DFT results

Crystal & Symmetry & Functional & Result & lab value \\
\hline
Gd2O3 & Ia-3 & HSE06 hybrid DFT & electronic permittivity 3.73; refractive index 1.93; birefringence 0.000; reflectance below the gap 0.101; electronic polarisability 8.95 Å³ per formula unit & electronic permittivity 4.41 (square of refractive index), refractive index 1.96 (single crystal, median index) \\
BaYAgSe2S & Cmcm & r2SCAN and r2SCAN+rVV10 & electronic permittivity 6.42; ionic permittivity 8.30; refractive index 2.53; birefringence 0.121; reflectance below the gap 0.188; electronic polarisability 23.6 Å³ per formula unit & - \\
BaS$_{4}$Sr$_{3}$ & Cmmm & HSE06 hybrid DFT & electronic permittivity 4.25; refractive index 2.06; birefringence 0.001; reflectance below the gap 0.120; electronic polarisability 28.4 Å³ per formula unit & - \\
Ca5Sn2As6 & Pbam & r2SCAN and r2SCAN+rVV10 & electronic permittivity 11.1; ionic permittivity 8.34; refractive index 3.33; birefringence 0.163; reflectance below the gap 0.289; electronic polarisability 60.8 Å³ per formula unit & - \\
BiCa$_{4}$OP & I4mm & HSE06 hybrid DFT & electronic permittivity 7.24; refractive index 2.69; birefringence 0.091; reflectance below the gap 0.210; electronic polarisability 27.5 Å³ per formula unit & - \\
strontium hydroxide bromide & C2/m & r2SCAN meta-GGA & electronic permittivity 2.81; ionic permittivity 3.77; refractive index 1.68; birefringence 0.018; reflectance below the gap 0.064; electronic polarisability 7.45 Å³ per formula unit & - \\
Cu$_{3}$Se$_{3}$TaTe & R3m & r2SCAN meta-GGA & electronic permittivity 7.04; ionic permittivity 0.27; refractive index 2.65; birefringence 0.035; reflectance below the gap 0.205; electronic polarisability 30.2 Å³ per formula unit & - \\
CsErS$_{2}$ & P6$_{3}$/mmc & r2SCAN and r2SCAN+rVV10 & electronic permittivity 4.68; ionic permittivity 6.51; refractive index 2.16; birefringence 0.112; reflectance below the gap 0.135; electronic polarisability 14.7 Å³ per formula unit & - \\
As$_{2}$CaSrZn & Cmc2$_{1}$ & r2SCAN and r2SCAN+rVV10 & electronic permittivity 9.12; ionic permittivity 6.88; refractive index 3.02; birefringence 0.071; reflectance below the gap 0.253; electronic polarisability 21.5 Å³ per formula unit & - \\
AlPt$_{2}$SbZr$_{2}$ & I$\bar{4}$2d & r2SCAN meta-GGA & electronic permittivity 15.8; ionic permittivity 4.41; refractive index 3.98; birefringence 0.019; reflectance below the gap 0.358; electronic polarisability 24.8 Å³ per formula unit & - \\
BaO$_{6}$Ru$_{2}$ & P$\bar{3}$1m & PBEsol+U & electronic permittivity 8.01; ionic permittivity 10.9; refractive index 2.83; birefringence 1.120; reflectance below the gap 0.228; electronic polarisability 22.1 Å³ per formula unit & - \\
MoO$_{8}$TiY$_{2}$ & I$\bar{4}$ & r2SCAN meta-GGA & electronic permittivity 4.61; ionic permittivity 12.5; refractive index 2.15; birefringence 0.071; reflectance below the gap 0.133; electronic polarisability 19.0 Å³ per formula unit & - \\
F$_{6}$FeNb & P$\bar{1}$ & HSE06 hybrid DFT & electronic permittivity 2.39; refractive index 1.55; birefringence 0.037; reflectance below the gap 0.046; electronic polarisability 8.62 Å³ per formula unit & - \\
Ca$_{2}$GaIrO$_{6}$ & C2/m & PBEsol+U & electronic permittivity 12.0; ionic permittivity 16.9; refractive index 3.46; birefringence 0.649; reflectance below the gap 0.304; electronic polarisability 21.0 Å³ per formula unit & - \\
Cl$_{3}$O$_{6}$Pr$_{3}$W & P6$_{3}$/m & r2SCAN meta-GGA & electronic permittivity 4.49; ionic permittivity 11.5; refractive index 2.12; birefringence 0.094; reflectance below the gap 0.129; electronic polarisability 26.3 Å³ per formula unit & - \\
BaS$_{3}$Sn$_{2}$ & P2$_{1}$/m & r2SCAN and r2SCAN+rVV10 & electronic permittivity 7.96; ionic permittivity 12.7; refractive index 2.82; birefringence 0.076; reflectance below the gap 0.227; electronic polarisability 26.9 Å³ per formula unit & - \\